First-principles data

| Crystal | Symmetry | System | Method | Remark | Result |
|---|---|---|---|---|---|
| gas-phase dissociative ionization e⁻ + BF3(PMe3) → BF2(PMe3)⁺ + F + 2 e⁻ | - | - | r²SCAN-D4//ωB97X-D3(BJ) | not checked against measurements | thermochemical threshold at 0 K 11.75 eV |
| bare W(110) surface | - | C atom (in C6H5CoO; bonded to H, 2 C and Co; one of 5 alike) of reacted CoCp(CO)2 (split into C6H5CoO (on W) and CO (on W)), adsorption density 0.88 nm⁻² | RPBE ΔSCF on r²SCAN+rVV10 geometries | not checked against measurements; other products may be lower | core-level C 1s binding-energy shift (relative to C bonded to H, 2 C and Co in gaseous CoCp(CO)2, after adding the adsorbate-free surface's work function) -1.55 eV |
| zinc-blende ZnSe | F-43m | Si on Se's site | HSE06 | a further charge may be stable | highest stable charge state 4 e; minimum stable charge state -2 e |
| the Σ61 (650)[001] symmetric tilt grain boundary in diamond-cubic Si | - | - | PBEsol | from thin grains and few k-points, so it can be tenths of an eV off; may depend on the cell's size | calculated Eg 0.36 eV |
| rutile titanium dioxide | - | silicon interstitial defect (Si_{i}) | DD-RSH-CAM | a lower state may be missing; this method missed its lab check on levels | zero-phonon line for hole capture in charge state +3 3.83 eV; reorganization energy for hole capture by the q = +3 defect 1.30 eV; mean phonon energy ħω for hole capture at q = +3 82 meV; lower bound on the electron–phonon coupling strength (Huang–Rhys S) for hole capture at defect charge +3 15.9; ΔEb (classical, nonradiative hole capture, q = +3) 1.23 eV; emission peak energy for radiative hole capture in charge state +3 2.53 eV |
| gaseous C2F | - | name: fluoroethynyl radical | ωB97X-D3(BJ) | - | least positive Hirshfeld partial charge among the carbon atoms -0.16 e; maximum C partial atomic charge (Hirshfeld) 0.11 e; Hirshfeld charge on F 0.04 e; minimum stockholder (Hirshfeld) spin population at an individual C atom 0.44; maximum Hirshfeld spin population on a single C atom 0.46; Hirshfeld ρs(F) 0.10 |
| P2O5-SiO2 glass with an atomic ratio Si:P of 8:1 (model composition Si32P4O74) | - | one N2 molecule, energetically preferred site in one glass model, centered 2.99 Å from the nearest atom of the unperturbed network, closest approach N–O at 2.92 Å | r²SCAN on r²SCAN+rVV10 geometries | not checked against measurements; the glass is a bond-switching model | binding energy of the dissolved species in the host (free gas as zero, negative if bound) 0.02 eV |
| an O vacancy in amorphous In-Ga-Zn oxide (In:Ga:Zn = 2:1:2) | - | mean over sites, Fermi level at the conduction band minimum, against ½O2 | HSE06 | a learned potential made the glass; not checked against measurements; some of its traps are shallow in r2SCAN, and may ionise in a larger cell | energy of formation for charge state 0 3.47 eV |